Calculations on HgMgRb2F6 in Fm-3m with WC yield a minimum optical phonon frequency ω_min at the Γ point (imaginary modes negative) of 63.19 cm⁻¹.
Calculations on Cu2BaGeSe4 in I222 ((001)-plane biaxial strain: -0.75%) with DFT-LDA yield an average volume per atom of 23.7 Å³ per atom.
Calculations on ScLuB2O6 in R-3 (uniaxial strain ε = +0.5% along [0001]) with CAM-B3LYP yield a calculated bandgap energy of 9.95 eV.
Calculations on GaInLi2S4 in I-4 with HSE06 hybrid DFT yield a formation energy of -1.12 eV atom⁻¹.
Calculations on MgNi in P4/mmm with r2SCAN-L yield an average volume per atom of 13.7 Å³ per atom.
With HSE06 hybrid DFT, we obtain for Al2Co2Si in P-3m1 an elastic stiffness c33 of 321.2 GPa, an elastic stiffness c44 of 117.7 GPa, a ν_VRH of 0.263, a vL (polycrystal) of 7.710 km/s, an aggregate shear-wave velocity VS of 4.375 km/s and a θD from elastic constants of 624.2 K.
Calculations on wurtzite BSb with r2SCAN meta-GGA yield a highest zone-center phonon frequency of the computed cell of 619.2 cm⁻¹.
Calculations on Pd2La2Si in Immm with SG4 (remark: doubtful: it includes the strain energy of another functional's geometry) yield a formation energy of -0.85 eV atom⁻¹.
With HSE06 hybrid DFT, we obtain for ordered TiS1.5Se0.5 in Pm (remark: doubtful) a calculated smallest direct gap of 0.467 eV.
With rVV10, we obtain for COS in R3m (at a pressure of 1.5 GPa) a minimum optical phonon frequency ω_min at the Γ point (imaginary modes negative) of 134.0 cm⁻¹.
With DFT (PBEsol), we obtain for BNbO4 in F-43m a bulk elastic modulus of 133 GPa.
With r2SCAN meta-GGA, we obtain for NaBaAs in P4/nmm a formation energy of -1.06 eV atom⁻¹.
Calculations on Pt3SSe2Te3 in P3m1 (uniaxial strain ε = +3% along [1-100]) with r2SCAN+D3(BJ) yield a strain averaged over the two transverse directions of -1.537 %.
Calculations on In7P5As2 in R3m with DFT (PBEsol) yield an average volume per atom of 26.2 Å³ per atom.
With DFT (PBEsol), we obtain for BaHOBr in P3m1 a ⟨ε∞⟩ of 3.385, an orientationally averaged refractive index in the long-wavelength limit of 1.840 and an extraordinary minus ordinary refractive index of -0.068.
Calculations on ZnPt3V2 in P4/mmm (uniaxial strain ε = -0.75% along [001]) with r2SCAN meta-GGA yield a lattice parameter along the a axis of 2.734 Å, a lattice constant c of 11.25 Å, a density of 14.85 g/cm3, an avg. NN distance rNN of 2.677 Å, a minimum distance from Pt to its nearest neighbors of 2.660 Å and a longest Pt bond length in the first coordination shell of 2.734 Å.